Computed values

Crystal & Space group & Method & Formation energy referenced to the Cm phases of Ga₃Al₂BAs₆ and In₃Al₂BAs₆ [meV per atom] \\
\hline
In2GaAl2BAs6 & Cm & SOGGA11 & -16.92 \\